formula; space group; case; functional; remark; result
Ta2NbP3; P-62m; (10-10) surface, 4.9 Å film; GGA-PBEsol; -; DOS near EF (about ±0.2 eV) 0.925 states/eV per atom
VNiSi; #216; -; GGA-PBE; -; "DOS near EF (about ±0.2 eV) 1.333 states/eV per atom; mean carrier speed at the Fermi energy 1.338 10⁵ m/s; near-EF spin polarization 83.88 %; Hill shear modulus 72.66 GPa; Young's modulus E in the Hill approximation 190.8 GPa; stiffness matrix element C11 245.4 GPa"
β1-Cu3Al; Fm-3m; (110) surface, 4.1 Å film; GGA-PBE; -; DOS near EF (about ±0.2 eV) 0.433 states/eV per atom
C54 TiSi2; -; (100) slab, 4.8 Å film; DFT-LDA; -; DOS near EF (about ±0.2 eV) 0.655 states/eV per atom
AuCuFe2Bi2; -; (001)-oriented film, about 8 Å thick, with Sb for the outermost Bi; GGA-PBE; -; "DOS near EF (about ±0.2 eV) 1.096 states/eV per atom; near-EF spin polarization -72.93 %; largest local spin magnetic moment μ_spin 2.834 μ_B"
NbP; #187; (11-20) slab, 8.3 Å film; DFT-LDA; -; DOS near EF (about ±0.2 eV) 0.559 states/eV per atom
IrWO5; Amm2; -; GGA-PBE; -; DOS near EF (about ±0.2 eV) 0.253 states/eV per atom
Ni2AuSn; #225; -; GGA-PBE; -; "DOS near EF (about ±0.2 eV) 0.555 states/eV per atom; mean carrier speed at the Fermi energy 6.386 10⁵ m/s; Hill shear modulus 26.60 GPa; Young's modulus E in the Hill approximation 75.27 GPa; stiffness matrix element C11 155.5 GPa; stiffness matrix element C12 143.7 GPa"
ReSSe; P-3m1; sheet, 2 layers; r²SCAN+rVV10; -; DOS near EF (about ±0.2 eV) 0.628 states/eV per atom
Mg3Bi; #221; (111) slab, 15.8 Å film; GGA-PBEsol; doubtful; DOS near EF (about ±0.2 eV) 0.463 states/eV per atom
CrB-type BaPb; Cmcm; (001) surface, 14.4 Å film; RPBE+D3; -; DOS near EF (about ±0.2 eV) 0.550 states/eV per atom
V3Ga; #65; (010) slab, 6.2 Å film; r²SCAN+rVV10; -; DOS near EF (about ±0.2 eV) 1.107 states/eV per atom
TiIrO4; -; (100)-oriented film, about 10 Å thick ({110} on the underlying tetragonal axes); GGA-PBEsol; -; DOS near EF (about ±0.2 eV) 0.579 states/eV per atom
Zr2N; #136; (100) slab, 13.4 Å film; GGA-PBE; -; DOS near EF (about ±0.2 eV) 0.782 states/eV per atom
MnNiAlSi; #216; -; DFT-LDA; -; "DOS near EF (about ±0.2 eV) 0.592 states/eV per atom; mean carrier speed at the Fermi energy 2.535 10⁵ m/s; near-EF spin polarization 29.92 %; largest local spin magnetic moment μ_spin 0.210 μ_B"
HfTi2N3; #139; -; vdW-DF-cx; -; DOS near EF (about ±0.2 eV) 0.373 states/eV per atom
HfTiGe2Si2; #22; (110) slab, 4.3 Å film; GGA-PBE; -; DOS near EF (about ±0.2 eV) 0.635 states/eV per atom
Ni2SiGe; #26; (110) slab, 8.7 Å film; r²SCAN+rVV10; -; DOS near EF (about ±0.2 eV) 0.336 states/eV per atom
rutile VO2; -; (100) slab, 6.9 Å film; DFT-LDA; doubtful; DOS near EF (about ±0.2 eV) 0.867 states/eV per atom
NiGe; -; (001)-oriented film, about 9 Å thick, with Al for the outermost Ge; rev-vdW-DF2; doubtful; DOS near EF (about ±0.2 eV) 0.407 states/eV per atom
VW; #65; -; GGA-PBE; -; "DOS near EF (about ±0.2 eV) 0.927 states/eV per atom; mean carrier speed at the Fermi energy 4.799 10⁵ m/s"
rocksalt ZrN; -; (001) slab, 9.1 Å film; GGA-PBEsol; -; DOS near EF (about ±0.2 eV) 0.424 states/eV per atom
TiZrCN; #123; (110) slab, 11.2 Å film; GGA-PBEsol; -; DOS near EF (about ±0.2 eV) 0.357 states/eV per atom
PtAg3; Pm-3m; (111) surface, 6.9 Å film; GGA-PBEsol; doubtful; DOS near EF (about ±0.2 eV) 0.261 states/eV per atom
MoC; -; (11-20)-oriented film, about 7 Å thick; DFT-LDA; -; DOS near EF (about ±0.2 eV) 0.461 states/eV per atom
Ti3Co2NiSi3; #38; -; GGA-PBEsol; -; DOS near EF (about ±0.2 eV) 0.747 states/eV per atom
YTaGa6; I4mm; (100) surface, 8.0 Å film; r²SCAN; doubtful: the cells may differ in a second way, such as a distortion that only some of them made, so their differences needn't come from the stated change; DOS near EF (about ±0.2 eV) 0.384 states/eV per atom
hexagonal Pd2Ge; #189; -; GGA-PBEsol; -; DOS near EF (about ±0.2 eV) 0.240 states/eV per atom
NaHg2; -; (10-10)-oriented film, about 14 Å thick, with Ag for the outermost Hg; revPBE; doubtful; DOS near EF (about ±0.2 eV) 0.385 states/eV per atom
NiZrP2; #129; (100) slab, 3.6 Å film; AM05; -; DOS near EF (about ±0.2 eV) 0.481 states/eV per atom
PdNiSi2; #99; -; GGA-PBE; -; "DOS near EF (about ±0.2 eV) 0.286 states/eV per atom; mean carrier speed at the Fermi energy 6.403 10⁵ m/s"
Nb; -; (110) film, about 12 Å thick; GGA-PBE; -; DOS near EF (about ±0.2 eV) 1.429 states/eV per atom